First-principles data

DFT (r2SCAN) predicts that Ni16Nb6Si7 G phase has a compression modulus of 237 GPa.